Crystal, Method, Remark, Result
Pnma Sb2Se3(100) on I-42d ZnSnAs2(110), r2SCAN+rVV10 with HSE06 band edges, -, valence offset (film less substrate) -0.73 eV; conduction offset (film less substrate) -0.03 eV
P-4m2 CdZnTe2(001) [zincblende (100)]/Fm-3m BaO(100) stack, r2SCAN+rVV10, -, work of separation 0.78 J/m²; shortest distance across 1.91 Å; interface dipole 2.52 eV
1L-BiClTe/1L-WSeTe, r2SCAN+rVV10, -, binding energy 14.08 meV/Å²; spacing 3.843 Å; interface dipole 0.062 eV
P-1 HfZrO4(110) [baddeleyite (110)]/Pnma GaO2H(100) stack, r2SCAN+rVV10, -, work of separation 1.23 J/m²; shortest distance across 0.98 Å; interface dipole -0.87 eV
I-42d MgGeAs2(110)/I-42d CdGeAs2(110) heterojunction, r2SCAN+rVV10 with HSE06 band edges, not checked against measurements, valence offset (film less substrate) -0.38 eV; conduction offset (film less substrate) 0.68 eV
Ta in Ti, r²SCAN, -, slope of the stacking-fault energy -13.453 mJ/m² per at.%; stacking-fault energy of the pure metal 349.498 mJ/m²; volume added per dissolved atom 1.030 Å³
interface of In0.625Al0.375As0.75P0.25 with InP0.9375As0.0625 on In0.4375Al0.5625As(001), HSE06+SOC, -, electron barrier from the first layer into the second -0.200 eV; hole barrier from the first layer into the second 0.128 eV; calculated first layer's gap 1.389 eV; calculated second layer's gap 1.317 eV
InGaP2(001)/V3Sn interface, r²SCAN, -, interface energy -0.20 J/m²
Pm-3m PrCd(111)/P6_3/mmc Tc(0001) stack, r2SCAN+rVV10, -, work of separation 2.73 J/m²; shortest distance across 2.78 Å; contact potential -1.08 eV
R-3m RbErO2(10-14)/P2/c InNbO4(110) stack, r2SCAN+rVV10, -, work of separation 1.27 J/m²; shortest distance across 2.06 Å; interface dipole -2.10 eV
Fd-3m MgAl2O4(110)/F-43m GaAs(110) heterojunction, r2SCAN+rVV10 with HSE06 band edges, -, valence offset (film less substrate) -4.05 eV; conduction offset (film less substrate) 1.91 eV
Cu3Au(111) on an Al-ended LiAlO2(101) substrate, r2SCAN+rVV10, -, spacing 1.63 Å